Simulation summary

1. the reaction cyclo[C(C(C)(CH3))CHCHC(CH3)CHCH]* → cyclo[C(C(C)(CH3))CHCHC(CH2)CHCH]* + H* on Ru(0001): r2SCAN+rVV10//rev-vdW-DF2 (remark: not checked against measurements) ΔE$_{rxn}$ (species adsorbed separately) -0.40 eV
2. CH$_{3}$CH$_{2}$CHC* dissociation to CH$_{3}$CHCHC* + H* at the (110) surface of molybdenum: optB88-vdW//rev-vdW-DF2 (remark: not checked against measurements) ΔE$_{rxn}$ (species adsorbed separately) -0.46 eV